First-principles data

Compound, Space group, Case, Method, Remark, Result
GaP (gallium monophosphide), -, "Ti_Ga, charge 0, spin 1/2, about D2 symmetry, nucleus: Ti with 4 P at 2.42 to 2.43 Å, part of the defect and with the most spin", PBEsol on HSE06 geometries, "transition-metal guests' couplings missed their lab check; another electronic state than HSE06's; much of the isotropic part may be the PAW potential's error; the orbital term is left out, and may be large", A_iso(⁴⁷Ti) 15.8 MHz
"CH3CH2I on the (0001) face of ruthenium precovered by 1,3-cyclohexadiene at 1.9 per nm²", -, "1.59 nm² cell, chd: 1,3-cyclohexadiene", rev-vdW-DF2, -, net atoms-in-molecules (AIM) charge of the adsorbate 0.04 e; adsorption-induced work function change 0.02 eV; top harmonic vibrational frequency of the adsorbed species 3036 cm⁻¹
CH3F adsorbed on Al/Ru-terminated RuAl(110), -, -, detailed balance with unit sticking on r2SCAN+rVV10//rev-vdW-DF2, the same calculation in rev-vdW-DF2 missed its lab check on binding energies; the slab's lower magnetic state isn't used, log10(k_des/s⁻¹) at 200 °C 10.9; log10(k_des/s⁻¹) at 300 °C 11.5; log10(k_des/s⁻¹) at 400 °C 11.8
Q³ α-cristobalite SiO2(101) surface (4.9 SiOH nm⁻²), -, "band of the O-H stretch of hydrogen-bonded OH bonded to Si (mixed with the O-H stretch of weakly hydrogen-bonded OH bonded to Hf and Si; one mode per cell) at the reacting site after the step O-HfCl3* + Me2NNH2 → O-HfCl2(NHNMe2)* + HCl (earlier: HfCl4 binds at O-H and loses Cl as HCl), cell area 1.6 nm²", rev-vdW-DF2, the product may have lower forms, average length of the bonds undergoing the stretching vibration 0.981 Å
adsorbate-free wurtzite-structure ZnO(10-10), -, "ordered monolayer of the thiol C12H10S (R-SH → RS* + H*, R = biphenyl-4-yl, H* on a surface anion), molecular coverage 2.98 nm⁻², 1 per periodic cell", optB88-vdW on rev-vdW-DF2 geometries, not checked against measurements, "average reaction energy per adsorbate (uncoated surface and gas as reference, negative = favourable) -2.98 eV"
a free-standing (101) film of 6 cation layers cut from tetragonal (P42/nmc) Hf0.5Zr0.5O2, -, "indexed on a 3.6 × 3.6 × 5.2 Å cell, Hf and Zr in alternate planes, bare, doped with 1 Mg for Hf and 1 O vacancy per 45 Å² cell, dopants in the outermost cation layer", LDA on r2SCAN+rVV10 geometries, the same calculation in r2SCAN+rVV10 missed its lab check; the doped film is only metastable; includes the doped film's leaving its phase with the dopants in the middle, "Mg segregation energy relative to the central layer of the film, negative for favorable segregation -0.418 eV per Mg"
GeH3-OH(aq) hydrolysis via Ge–O scission, -, associative reaction in pure water with 3 more waters included explicitly, r2SCAN-D4/SMD//B3LYP-D4, this method missed its lab check, free energy of the pre-reaction complex with respect to the isolated reactants at 25 °C 10.0 kJ mol⁻¹; Gibbs free energy of the intermediate (adduct) relative to the separated reactants at 25 °C 83.2 kJ mol⁻¹; Gibbs free energy of TS2 (Ge–O bond cleavage with 2 H transfers) relative to the separated reactants at 25 °C 82.7 kJ mol⁻¹; ΔG of the product complex vs. separated reactants (25 °C) 8.2 kJ mol⁻¹
A-type lanthanum(III) oxide, -, "C_O, μ_tot(q = +1) = 1 μB, μ_tot(q = 0) = 2 μB, q = +1 in a metastable atomic configuration", HISS, one charge is never the lowest (negative U); a lower electronic state was found; such values missed their lab check, FWHM at 0 K of the luminescence from electron capture by a centre of charge +1 0.42 eV
a-In-Sn-Zn-O (In:Sn:Zn = 3:1:2) containing an H_i defect, -, independent structural model 3 with 145 atoms, HSE06 + transition-state theory with r2SCAN prefactors, "a learned potential made the glass; the activation energy is too high, to judge by measurements on In-Ga-Zn oxides", log10 of the defect diffusion coefficient in cm²/s for charge state +1 at 100 °C -16.4; log10 of the defect diffusion coefficient in cm²/s for charge state +1 at 200 °C -13.2; log10 of the defect diffusion coefficient in cm²/s for charge state +1 at 300 °C -11.1; log10 of the defect diffusion coefficient in cm²/s for charge state +1 at 400 °C -9.7
hydroxylated alpha-phase Al2O3 (0001) with 15.3 × 10¹⁴ bridging OH groups per cm², -, "Si atom (in Cl4Si2; bonded to Cl and Si, and to 2 O of the surface) of the adsorbed product of the step O-H* + O-Si(SiCl3)Cl2* → (O)2Si(SiCl3)Cl* + HCl (earlier: Si2Cl6 binds at O-H and loses Cl as HCl; SiCl3 = trichlorosilyl), surface coverage 0.73 nm⁻²", HSE06 ΔSCF on r2SCAN+rVV10 geometries, not checked against measurements; the product may have lower forms, Si 2p3/2 CLS vs. the Si site with 3 Cl and one Si as bonded neighbors in gas-phase Si2Cl6 -3.08 eV
"indium zinc oxide (amorphous, 1 In per 5 Zn)", -, "Zn atom (bonded to 4 O; 3.75 Å from the defect) at interstitial H (charge -1; as a hydroxyl; nearest metals Zn at 2.4 Å, Zn at 2.6 Å, Zn at 2.7 Å, Zn at 2.9 Å and Zn at 3.0 Å)", r²SCAN, "such values missed their lab check; a learned potential made the glass; it may ionize in a larger cell; metals trap two of the electrons, and in HSE06 such forms are almost never as stable as charge +1", nuclear quadrupole coupling constant C_Q of ⁶⁷Zn 22.8 MHz; quadrupolar asymmetry 0.14
Pmc2₁ MgZnO2 with an Hf-for-Mg substitution level of 3.12% (6.6×10²⁰ cm⁻³), -, "ordered alloy supercell, periodic charge-neutral doping, pristine r2SCAN lattice constants, SOC not included", LAK on r2SCAN geometries, not checked against measurements, band velocity at the Fermi surface normalized to the undoped band's (corrected for the dopant array's band folding) 1; spectral weight of the band crossing EF after unfolding 95 %; Hf-projected weight of the band at EF 1.1 %; host band weight on the substitution site before doping (at the Fermi surface) 0.3 %
reaction intermediate along the gas-phase insertion pathway from B(CH3)3 and GeH2 to CH3B(CH3)GeH2CH3, -, "singlet state, old and new bonds both present", ωB97M-V//ωB97X-D3(BJ), not checked against measurements, enthalpy at 298 K with respect to the infinitely separated reactants -47.6 kJ mol⁻¹
wurtzite GaN, P63mc, "Be on Ga's site next to F on N's site, charge -1, C1 but nearly Cs symmetry", HSE06 at r2SCAN's lattice, -, F-Be bond distance at the defect site 1.624 Å
rhombohedral perovskite lanthanum aluminum oxide, -, "Mg_Al–Si_Al pair, charge 0, atom: Si with 6 O at 1.75 to 1.83 Å, part of the defect", r2SCAN ΔSCF, such values missed their lab check; the frozen core may make Si's shifts 10 to 20% too large, Si 2p core-level binding energy shift relative to substitutional Si on the Al site in charge state +1 -0.21 eV; initial-state contribution to the Si 2p core-level shift relative to substitutional Si on the Al site in charge state +1 -0.22 eV; final-state relaxation contribution to the Si 2p BE shift (reference: Si on the Al sublattice at charge +1) 0.01 eV
SiH3SiH2SiH2 adsorbed on Si-terminated tetragonal WSi2(112) precovered with 4.0 N(CH3)2 per nm², -, surface cell area 1.24 nm², optB88-vdW//rev-vdW-DF2, the same calculation in rev-vdW-DF2 missed its lab check on clean surfaces, formation energy w.r.t. SiH4(g) + H2(g) -0.51 eV; weakening of adsorption relative to the clean surface (positive if weaker) 0.59 eV
reaction [Hg(C3H3O4)(OH)(H2O)2](aq) ⇌ [Hg(C3H2O4)(OH)(H2O)]⁻(aq) + H2O + H⁺(aq), -, "ligand, in any protonation state: malonate", ωB97M-V/SMD//B3LYP-D4 with no outer waters and a literature proton hydration energy, this method missed its lab check; the method's mean absolute error on like measurements is 4.1 log units, "acid dissociation constant (pKa) at 25 °C 2.0; standard free energy of reaction (ΔG°_r, 25 °C) 11.3 kJ mol⁻¹"
W on Hf's site near the interface of amorphous HfO2 on monolayer WSe2, -, "2.7 Å into the amorphous HfO2 from interface 1, at a site bonded to 7 O", HSE06+D3(BJ), one site in one model; this method missed its lab check, "183W isotropic hyperfine interaction at the main spin-bearing atom, charge state 0 -49.3 MHz"
reaction Rh(EtCp)(cod)* → Rh(EtCp)* + cod* on Rh(211) precovered with 11.2 H per nm², -, "1.78 nm² cell, cod: 1,5-cyclooctadiene", rev-vdW-DF2, "this method missed its lab check on clean surfaces' barriers; the barrier may be too high, as the path starts above the reactants' lowest state; a lower path, on which other bonds change too, may exist; DFT didn't follow the whole path", "Ea,app (from the gas-phase reactant) -0.82 eV"
amorphous Ga-Zn oxide (Ga:Zn = 2:1), -, "Ga atom (bonded to 5 O; 3.96 Å from the defect) at interstitial H (charge +1; as a hydroxyl; nearest metals Zn at 2.3 Å, Ga at 2.4 Å, Zn at 2.5 Å, Ga at 2.7 Å and Ga at 3.2 Å)", r²SCAN, such values missed their lab check; a learned potential made the glass; includes a lasting rearrangement of the glass, ⁷¹Ga quadrupole coupling C_Q (eQV_zz/h) 10.8 MHz; quadrupolar asymmetry 0.49
"tetragonal Hf0.5Zr0.5O2:La,W (P42/nmc, 6.25% La and 3.12% W relative to all cations)", -, "fully relaxed Zr15Hf14La2WO64 supercell, one special quasi-random structure", LDA, not checked against measurements, one third of the trace of the optical dielectric tensor 5.42
SiHBr3* dissociation to SiHBr2* + Br* over the hexagonal MoSi2(10-11) surface with Si termination, -, -, harmonic transition-state theory on optB88-vdW//rev-vdW-DF2, the same calculation in rev-vdW-DF2 missed its lab check on barriers; the surface itself rearranges; a bond is so stretched that an adsorbate may be little more than its pieces; the saddle is mainly another motion than the bond's breaking; further bonds break past the saddle, "300 °C reverse rate constant per site at unit coverages, log10(k/s⁻¹) 0.0"
cristobalite-like germanium(IV) selenide, "I-42d, #122", "Pd_Ge, optimal growth conditions for doping, Pd at -0.69 eV and Ge at -0.63 eV on a chemical-potential scale where the pure elements are 0", r2SCAN+rVV10 with HSE06 band edges, the defect may not keep this charge in a larger cell; not checked against measurements, defect formation energy at the valence band maximum (q = +3) 1.98 eV; defect formation energy at the valence band maximum (q = +2) 1.93 eV
SiH2CH3 adsorbed on Si-terminated PtSi(011) (axes b < a < c) precovered with 3.8 CH3 per nm², -, surface cell area 1.58 nm², RPBE//rev-vdW-DF2, the same calculation in rev-vdW-DF2 missed its lab check on clean surfaces, "ΔEf (vs. CH4(g), SiH4(g), H2(g)) 0.00 eV; weakening of adsorption relative to the clean surface (positive if weaker) 0.23 eV"
amorphous oxide with a metal composition of In:Ga:Zn = 1:3:2, -, "O atom (bonded to 2 In and 2 Ga; 2.97 Å from the defect) (the lower in coupling of 2 such) at interstitial H (charge -1; as a hydroxyl; nearest metals Zn at 2.7 Å, Ga at 2.7 Å, Ga at 2.9 Å, In at 2.9 Å and Ga at 3.2 Å)", HSE06 on r2SCAN geometries, "such values missed their lab check; a learned potential made the glass; metals trap two of the electrons, and in HSE06 such forms are almost never as stable as charge +1", C_Q (e²qQ/h) of ¹⁷O -1.30 MHz
amorphous ZnSnO3 network, -, "reaction Zn-O + HF → Zn-F + H-O of one molecule with one Zn-O bond, local environment of one typical 1.93 Å bond: 4 O around the attacked Zn, 3 Zn and 1 Sn around the departing O, with angles of 110°, 119° and 126° to the bond at the latter", PBE0-D3(BJ) on r2SCAN+rVV10 geometries, a learned potential made the glass, calculated HOMO–LUMO gap at Γ of the initial molecule-free cell 3.16 eV
reactant complex of the gas-phase protolysis TaH(NH2)2Cp2 + NH3 → Ta(NH2)3Cp2 + H2, -, spin multiplicity 1, PW6B95-D3(BJ)//ωB97X-D3(BJ), not checked against measurements, enthalpy at 298 K with respect to the infinitely separated reactants -5.3 kJ mol⁻¹
"slab model of the orthorhombic Pca21 ZrO2 (010) surface (free-standing, 6 cation layers)", -, "2 Gd_Zr (top cation layer) + 1 V_O per 2×1 cell, cell area 54 Å², clean slab, polar axis ∥ [001]", r2SCAN on r2SCAN+rVV10 geometries, the same calculation in r2SCAN+rVV10 missed its lab check; the doped film is only metastable with the dopants in the middle; includes a rearrangement of a face with the dopants in the middle, dopant segregation energy ΔE_seg from the slab centre (negative when favoured) 0.184 eV per Gd
gaseous NbHEt4, -, name: tetraethylhydridoniobium, G0W0@ωB97X-D3(BJ)//ωB97X-D3(BJ), not checked against measurements, "EB of occupied level 7 (numbered from the HOMO, degenerate levels grouped) 12.7 eV; EB of occupied level 8 (numbered from the HOMO, degenerate levels grouped) 13.1 eV; EB of occupied level 9 (numbered from the HOMO, degenerate levels grouped) 14.0 eV; EB of occupied level 10 (numbered from the HOMO, degenerate levels grouped) 14.4 eV; EB of occupied level 11 (numbered from the HOMO, degenerate levels grouped) 14.8 eV; EB of occupied level 12 (numbered from the HOMO, degenerate levels grouped) 15.1 eV"
tetragonal (P42/nmc) HfO2 with Al on 12.5% of the cation sites and W on 6.25% of the cation sites, -, "stress-free, one quasi-random Hf26Al4W2O64 cell", PBEsol, "the same calculation in r2SCAN+rVV10 missed its lab check; the tetragonal cell is distorted, and is tetragonal only on average", total energy difference with respect to the polar Pca2_1 polymorph -35.9 meV per formula unit
the reaction Si2H6* → 2 SiH3* on Ru/Si-terminated CsCl-type RuSi(110) precovered with 7.2 Cl per nm², -, 0.97 nm² cell, optB88-vdW//rev-vdW-DF2, "not checked against measurements; the surface itself rearranges; the layer rearranges into a higher form than its reference, and a lower one may exist", "reaction energy relative to isolated adsorbed species, without coadsorbate interactions -0.07 eV"
bilayer of H-WSTe (S-W-Te from the bottom) in AbA CaC stacking, -, "registry given bottom first, anions in caps", optB86b-vdW, "not checked against measurements; rough, as the gap is nearly or fully closed; sensitive to the choice of valence shells", energy relative to AbA BcB stacking 16.76 meV per unit cell; vertical distance between the nearest atomic planes of adjacent layers 3.312 Å